Computed values

1. VCrRu₂ (Fm3̄m, cubic), double counting: fixed, bands: r2scan, kelvin: 600: r2SCAN+DMFT at 600 K with a fixed double counting, paramagnetic charge gap of the paramagnetic DMFT solution 0.0 eV, long-lived local magnetic moment (DMFT) 2.23 μ_B, DMFT instantaneous local magnetic moment 2.86 μ_B